a free-standing (-111) film of 6 cation layers cut from monoclinic (P21/c) Hf0.5Zr0.5O2, Hf and Zr in alternate planes, bare, doped with 2 Sm for Hf and 1 O vacancy per 44 Å² cell, dopants in the middle layers; r2SCAN+rVV10 (remark: not checked against measurements); avg. effective CN of Sm: 6.6; average length of the bonds formed by samarium: 2.325 Å; average atoms-in-molecules (AIM) charge on samarium: 2.13 e; Sm–Sm NN distance: 3.64 Å; minimum distance between Sm and the oxygen vacancy: 1.82 Å; average bond vector change in regions remote from the dopants: 0.06 Å
freestanding (-111)-oriented monoclinic ZrO2 (P21/c) thin film with a thickness of 6 cation layers, bare, doped with 2 Sm for Zr and 1 O vacancy per 44 Å² cell, dopants in the second cation layer; r2SCAN+rVV10 (remark: not checked against measurements; includes a move of the O vacancy to the surface); avg. effective CN of Sm: 7.25; average length of the bonds formed by samarium: 2.348 Å; average atoms-in-molecules (AIM) charge on samarium: 2.14 e; Sm–Sm NN distance: 3.68 Å; minimum distance between Sm and the oxygen vacancy: 4.62 Å; average bond vector change in regions remote from the dopants: 0.08 Å